Compound; Symmetry; Theory; Absolute reflectance anisotropy between polarizations at 555 nm [points]
Ca2Y3Se4I2; P-3m1; r2SCAN+rVV10; 3